Formula  Space group  System  Theory  Median group velocity of heat-carrying phonons along the direction of lowest thermal conductivity [km s⁻¹]  Median lifetime of phonons carrying heat along the worst-conducting direction [ps]
AgBaLaTe3  Cmcm, No. 63  at 300 K  r2SCAN+rVV10  1.4  16
SnP2O6F2  P-3  at 300 K  r2SCAN+rVV10  1.3  19